Simulation summary

formula & system & theory & remark & transition-state energy relative to that on the clean surface, both referenced to the gas phase [eV] \\
\hline
the reaction H2O* + Cl* → HCl* + OH* on Ir(111) precovered with 7.8 Cl per nm² & 1.03 nm² cell & rev-vdW-DF2 & this method missed its lab check on clean surfaces' barriers; the barrier may be too high, as the path starts above the reactants' lowest state; the search may have missed a lower arrangement of the layer; it binds differently on the clean surface & 0.37 \\
CH3CH2OH* → CH3CHOH* + H* on Ru(0001) at an hfac precoverage of 1.3 nm⁻² & 1.59 nm² cell, hfac: hexafluoroacetylacetonate & r2SCAN+rVV10//rev-vdW-DF2 & the same calculation in rev-vdW-DF2 missed its lab check on clean surfaces' barriers; the clean surface's cell may differ in width & -0.28 \\
decomposition of surface-bound SiH3N(CH3)2 to surface-bound SiH2N(CH3)2 and H on Si-terminated IrSi(011) (b < a < c) bearing an Cl precoverage of 7.6 per nm² & 1.57 nm² surface supercell & optB88-vdW//rev-vdW-DF2 & the same calculation in rev-vdW-DF2 missed its lab check on clean surfaces' barriers; the layer rearranges into a higher form than its reference, and a lower one may exist; it binds differently on the clean surface; the clean surface's value is doubtful & 1.41 \\
reaction Mo((CH3)3CN)2Cl2* → Mo((CH3)3CN)2Cl* + Cl* on Mo(110) precovered with 5.7 CH3 per nm² & 1.75 nm² surface supercell & RPBE//rev-vdW-DF2 & the saddle has no imaginary mode on a rigid slab; the clean surface's value is doubtful & 3.45 \\
the reaction Rh(hfac)(CO)2* → Rh(CO)2* + hfac* on Rh(211) precovered with 5.6 CO per nm² & 1.78 nm² cell, hfac: hexafluoroacetylacetonate & optB88-vdW//rev-vdW-DF2 & the same calculation in rev-vdW-DF2 missed its lab check on clean surfaces' barriers; the barrier may be too high, as the path starts above the reactants' lowest state; DFT didn't follow the whole path; it binds differently on the clean surface; the clean surface's value is doubtful & 2.15 \\
the reaction AlH(CH3)2* → Al(CH3)2* + H* on Al/Ni-terminated NiAl(110) precovered with 1.2 iPr-amd per nm² & 1.64 nm² cell, iPr-amd: N,N'-diisopropylacetamidinate & RPBE//rev-vdW-DF2 & the clean surface's cell may differ in width & 0.48 \\
splitting of adsorbed MoO2 into adsorbed MoO and one oxygen adatom on Si-terminated Mo3Si(110) with silicon predeposited at an areal density of 14.8 atoms/nm² & 1.35 nm² surface supercell & RPBE//rev-vdW-DF2 & the layer has a lower arrangement that the search missed; the saddle has no imaginary mode on a rigid slab; the surface itself rearranges; a lower path, on which other bonds change too, may exist; the barrier may be too low, as DFT didn't follow the whole path & -0.30 \\
reaction SiH3N(CH3)2* → N(CH3)2* + SiH3* on Si-terminated NiSi2(111) precovered with 3.5 N(CH3)2 per nm² & 1.15 nm² surface supercell & RPBE//rev-vdW-DF2 & the layer rearranges into a higher form than its reference, and a lower one may exist; it binds differently on the clean surface; the clean surface's value is doubtful & 2.57 \\
the reaction SiH3N(CH3)2* → SiH2N(CH3)2* + H* on Si-terminated MnP-type RhSi(011) (axes b < a < c) precovered with 3.8 CH2CHCH2 per nm² & 1.58 nm² cell & RPBE//rev-vdW-DF2 & the layer has a lower arrangement that the search missed; the layer rearranges into a higher form than its reference, and a lower one may exist & 0.85 \\
SiHCl3(ads) → SiCl3(ads) + H(ads) on MoSi2(112) (tetragonal, Si termination, Cl precoverage 8.1 nm⁻²) & 1.24 nm² surface supercell & optB88-vdW//rev-vdW-DF2 & the same calculation in rev-vdW-DF2 missed its lab check on clean surfaces' barriers; the layer has a lower arrangement that the search missed; the surface itself rearranges; the layer rearranges into a higher form than its reference, and a lower one may exist; may include a further rebuilding of the surface; it binds differently on the clean surface & 1.90 \\
the reaction Ru(chd)(CO)3* → Ru(CO)3* + chd* on Al-terminated RuAl(100) precovered with 14.9 Al per nm² & 1.61 nm² cell, chd: 1,3-cyclohexadiene & rev-vdW-DF2 & this method missed its lab check on clean surfaces' barriers; the layer is metastable; the clean surface's value is doubtful; DFT didn't follow the whole path; it binds differently on the clean surface & -0.24 \\
reaction Cu(hfac)(vtms)* + H* → Cu(vtms)* + Hhfac* on Al-terminated θ-CuAl2(001) precovered with 13.7 H per nm² & 1.83 nm² cell, Hhfac: hexafluoroacetylacetone (enol), hfac: hexafluoroacetylacetonate, vtms: vinyltrimethylsilane, SiC5H12 & optB88-vdW//rev-vdW-DF2 & the same calculation in rev-vdW-DF2 missed its lab check on clean surfaces' barriers; the surface itself rearranges; the layer rearranges into a higher form than its reference, and a lower one may exist; may include a further rebuilding of the surface; it binds differently on the clean surface; the clean surface's cell may differ in width; the clean surface's value is doubtful & 1.60 \\
the reaction SiH4* → SiH3* + H* on Si-terminated TaSi2(10-12) precovered with 19.6 F per nm² & 1.53 nm² cell & r2SCAN+rVV10//rev-vdW-DF2 & the same calculation in rev-vdW-DF2 missed its lab check on clean surfaces' barriers; the layer has a lower arrangement that the search missed; the surface itself rearranges; may include a further rebuilding of the surface; only an estimate, as no saddle converged; a reactant or product has no intact minimum; it binds differently on the clean surface & 3.05 \\
Si3H8* → SiH3SiH2* + SiH3* on NbSi2(10-12) with Si termination and a CH3O precoverage of 7.8 per nm² & 1.53 nm² surface supercell & r2SCAN+rVV10//rev-vdW-DF2 & the same calculation in rev-vdW-DF2 missed its lab check on clean surfaces' barriers; the surface itself rearranges; only an estimate, as no saddle converged; it binds differently on the clean surface; the clean surface's value is doubtful & 4.04 \\